With r2SCAN+rVV10, we obtain for BaLaBi2S6(011) (P21/c) (S termination above S) an outer atoms move out from slab middle (S) of -0.14 Å.
Calculations on the (0001) surface of BaAgP (P63/mmc) (ending in half a plane of Ba over AgP) with r2SCAN+rVV10 (remark: The ionisation energy lies outside the usual range, so it may be wrong) yield an outer atoms move out from slab middle (Ba) of -0.36 Å.
Calculations on the (110) surface of ScCo3C (Pm-3m) (ending in half a plane of Co over ScCoC) with r2SCAN yield an outer atoms move out from slab middle (Co) of -0.19 Å.
With r2SCAN, we obtain for tetragonal chromium monoboride(112) (B termination above Cr) an outer atoms move out from slab middle (B) of -0.03 Å.
With r2SCAN, we obtain for rhombohedral aluminum fluoride(10-10) (F termination above AlF) an outer atoms move out from slab middle (F) of 0.88 Å.
With r2SCAN, we obtain for Ba9In4(100) (I4/m) (a half layer of Ba termination above In) an outer atoms move out from slab middle (Ba) of -0.07 Å.
With r2SCAN, we obtain for Nb10Si7(0001) (P-31m) (a half layer of Nb2Si termination above 3 Si) an outer atoms move out from slab middle (Nb) of -0.16 Å and an outer atoms move out from slab middle (Si) of 0.15 Å.
With r2SCAN+rVV10, we obtain for YAgTe2(100) (P-421m) (Te termination above YAg) an outer atoms move out from slab middle (Te) of 0.29 Å.
Calculations on Ba3N(21-30) (P63/mcm) (a half layer of N termination above Ba) with r2SCAN+rVV10 yield an outer atoms move out from slab middle (N) of -2.61 Å.
Calculations on the (010) surface of BaIr2Si9 (C2/c) (ending in half a plane of Si over Ba) with r2SCAN yield an outer atoms move out from slab middle (Si) of 0.11 Å.
With r2SCAN, we obtain for Y2Ni3Si5(021) (Ibam) (Y2Ni3Si5 termination above Y2Ni3Si5) an outer atoms move out from slab middle (Y) of -0.05 Å.
With r2SCAN+rVV10, we obtain for β-tin monosulfide(010) (Sn termination above S) an outer atoms move out from slab middle (Sn) of 0.02 Å.
Calculations on La3BiAsO(100) (P21/m) (La termination above As) with r2SCAN+rVV10 yield an outer atoms move out from slab middle (La) of -0.10 Å.
With r2SCAN, we obtain for AlB2-type niobium diboride(10-10) (a half layer of Nb termination above B) an outer atoms move out from slab middle (Nb) of -0.21 Å.
With r2SCAN+U, we obtain for spinel manganese ferrite(100) (a half layer of Mn termination above 2 O) an outer atoms move out from slab middle (Mn) of -0.71 Å.
With r2SCAN, we obtain for shandite-type Pd3Tl2S2(10-11) (a half layer of PdTl termination above S) an outer atoms move out from slab middle (Tl) of -0.10 Å and an outer atoms move out from slab middle (Pd) of -0.27 Å.
With r2SCAN, we obtain for the (001) surface of Sr3Zn3In (Cmcm) (ending in half a plane of SrZn over Sr) an outer atoms move out from slab middle (Zn) of -0.32 Å and an outer atoms move out from slab middle (Sr) of -0.02 Å.
With r2SCAN, we obtain for Ba3Hf2O7(100) (I4/mmm) (Ba3Hf2O7 termination above Ba3Hf2O7) an outer atoms move out from slab middle (Ba) of -0.13 Å and an outer atoms move out from slab middle (Hf) of -0.14 Å.
With r2SCAN, we obtain for a (010)-oriented surface of RbVO3 (rubidium metavanadate) (Pbcm) (O termination above Rb) an outer atoms move out from slab middle (O) of 0.00 Å.
With r2SCAN, we obtain for TiV2C(100) (Cmcm) (TiV2C termination above TiV2C) an outer atoms move out from slab middle (Ti) of -0.14 Å, an outer atoms move out from slab middle (C) of -0.15 Å and an outer atoms move out from slab middle (V) of 0.02 Å.
Calculations on a (110)-oriented surface of Sm (samarium) (Fm-3m) (Sm termination above Sm) with r2SCAN yield an outer atoms move out from slab middle (Sm) of -0.09 Å.
Calculations on β-Gd2B4O9(100) (a half layer of B termination above O) with r2SCAN yield an outer atoms move out from slab middle (B) of -0.57 Å.
Calculations on SrMgSbF(101) (P4/nmm) (Sb termination above MgF) with r2SCAN yield an outer atoms move out from slab middle (Sb) of 0.15 Å.
Calculations on the (010) surface of SrMg5Ga2 (Immm) (ending in 2 Mg over SrMgGa2) with r2SCAN yield an outer atoms move out from slab middle (Mg) of -0.10 Å.
With r2SCAN, we obtain for CuMg(SeO4)2(001) (P21/c) (O termination above O, Se, O and O) an outer atoms move out from slab middle (O) of 0.00 Å.
With r2SCAN, we obtain for Ag4TeS5(101) (I4/m) (a half layer of S termination above Ag, S and Ag) an outer atoms move out from slab middle (S) of -0.08 Å.
With r2SCAN, we obtain for β-molybdenum disilicide(10-10) (P6222) (a half layer of Mo termination above 2 Si) an outer atoms move out from slab middle (Mo) of -0.24 Å.
Calculations on Al2BiAs(001) (I-42d) (a half layer of Al termination above BiAs) with r2SCAN+rVV10 yield an outer atoms move out from slab middle (Al) of -1.75 Å.
Calculations on Pr6N3S4Br(101) (Pnma) (Pr termination above Pr2NS2Br) with r2SCAN yield an outer atoms move out from slab middle (Pr) of -0.22 Å.
With r2SCAN, we obtain for Heusler YAu2In(110) (YAu2In termination above YAu2In) an outer atoms move out from slab middle (Au) of 0.01 Å, an outer atoms move out from slab middle (Y) of -0.03 Å and an outer atoms move out from slab middle (In) of 0.07 Å.
With r2SCAN+rVV10, we obtain for the (001) surface of Ba2Bi2O2Se3 (C2/m) (ending in half a plane of Se over Bi, Se and O) an outer atoms move out from slab middle (Se) of 0.04 Å.
Calculations on Ga2GeO5(011) (Pnnm) (O termination above GaO2) with r2SCAN yield an outer atoms move out from slab middle (O) of 0.17 Å.